Relaxed structures from a DFT study of gaseous Ti(CH2Ph)Cl3; name: (benzyl)trichlorotitanium

They can include metastable forms and fragments. An ion may have rearranged or come apart. Learned potentials proposed many of the starting structures.

The neutral form of Ti(CH2Ph)Cl3 (7 C, 3 Cl, 7 H and 1 Ti atoms, singlet), relaxed in ωB97X-D3(BJ):
18
pbc="F F F"
Ti -1.74 1.907 -0.662
C 1.039 -0.3 -0.872
C 2.205 -0.599 -0.168
C 2.134 -1.027 1.159
C 0.888 -1.155 1.778
C -0.277 -0.856 1.075
C -0.221 -0.429 -0.263
C -1.471 -0.074 -1.006
H 1.102 0.042 -1.909
H 3.176 -0.495 -0.66
H 3.049 -1.259 1.711
H 0.824 -1.488 2.818
H -1.249 -0.949 1.568
H -1.393 -0.193 -2.098
H -2.373 -0.585 -0.634
Cl -2.029 2.182 1.484
Cl -3.589 2.306 -1.733
Cl -0.076 2.973 -1.587

The cation of Ti(CH2Ph)Cl3 (7 C, 3 Cl, 7 H and 1 Ti atoms, charge +1, doublet), relaxed in ωB97X-D3(BJ):
18
pbc="F F F"
Ti -1.761 1.944 -0.656
C 1.054 -0.318 -0.908
C 2.201 -0.59 -0.2
C 2.112 -1 1.149
C 0.86 -1.142 1.789
C -0.296 -0.872 1.094
C -0.237 -0.459 -0.284
C -1.427 -0.176 -1.008
H 1.105 -0.003 -1.954
H 3.18 -0.494 -0.676
H 3.029 -1.211 1.709
H 0.815 -1.467 2.831
H -1.273 -0.977 1.574
H -1.368 -0.132 -2.107
H -2.381 -0.544 -0.601
Cl -1.991 2.174 1.457
Cl -3.557 2.306 -1.74
Cl -0.064 2.96 -1.469

The anion of Ti(CH2Ph)Cl3 (7 C, 3 Cl, 7 H and 1 Ti atoms, charge -1, doublet), relaxed in ωB97X-D3(BJ):
18
pbc="F F F"
Ti 0.522 0.526 2.766
C -1.282 -0.04 -0.431
C -1.535 -0.983 -1.428
C -0.503 -1.444 -2.25
C 0.791 -0.952 -2.047
C 1.042 -0.012 -1.047
C 0.012 0.477 -0.22
C 0.289 1.447 0.87
H -2.095 0.295 0.219
H -2.553 -1.365 -1.56
H -0.701 -2.185 -3.031
H 1.617 -1.31 -2.671
H 2.063 0.349 -0.885
H 1.175 2.071 0.666
H -0.573 2.109 1.067
Cl 0.804 2.287 4.222
Cl 2.384 -0.761 2.442
Cl -1.457 -0.509 3.316

The neutral form of Ti(CH2Ph)Cl2 (7 C, 2 Cl, 7 H and 1 Ti atoms, doublet), relaxed in ωB97X-D3(BJ):
17
pbc="F F F"
Ti -1.761 0.831 -0.508
C 0.798 0.875 0.6
C 0.999 0.052 1.711
C 0.84 -1.331 1.608
C 0.468 -1.886 0.381
C 0.269 -1.073 -0.736
C 0.468 0.333 -0.671
C -0.074 1.201 -1.722
H 0.908 1.959 0.7
H 1.271 0.503 2.669
H 0.987 -1.971 2.482
H 0.321 -2.966 0.291
H -0.036 -1.521 -1.687
H 0.273 2.242 -1.713
H -0.13 0.765 -2.727
Cl -3.221 -0.586 -1.409
Cl -2.38 2.573 0.73

The cation of Ti(CH2Ph)Cl2 (7 C, 2 Cl, 7 H and 1 Ti atoms, charge +1, singlet), relaxed in ωB97X-D3(BJ):
17
pbc="F F F"
Ti 1.107 -0.19 -0.453
C -0.402 1.262 0.702
C -0.749 1.509 -0.621
C -1.019 0.428 -1.496
C -1.282 -0.845 -0.931
C -0.937 -1.103 0.39
C -0.286 -0.091 1.182
C 0.949 -0.45 1.785
H 0.002 2.072 1.316
H -0.667 2.523 -1.02
H -1.171 0.603 -2.563
H -1.615 -1.665 -1.572
H -0.949 -2.132 0.762
H 1.537 0.31 2.31
H 1.13 -1.492 2.071
Cl 1.785 -2.109 -1.154
Cl 2.567 1.372 -0.705

The anion of Ti(CH2Ph)Cl2 (7 C, 2 Cl, 7 H and 1 Ti atoms, charge -1, triplet), relaxed in ωB97X-D3(BJ):
17
pbc="F F F"
Ti -1.719 1.149 -0.397
C 0.533 0.831 0.577
C 0.698 -0.014 1.697
C 0.746 -1.389 1.557
C 0.635 -1.943 0.259
C 0.472 -1.136 -0.847
C 0.418 0.292 -0.74
C -0.004 1.146 -1.829
H 0.595 1.915 0.714
H 0.789 0.442 2.689
H 0.854 -2.039 2.431
H 0.659 -3.031 0.131
H 0.356 -1.585 -1.838
H 0.381 2.177 -1.81
H -0.031 0.702 -2.831
Cl -3.212 -0.686 -0.55
Cl -2.168 3.17 0.787
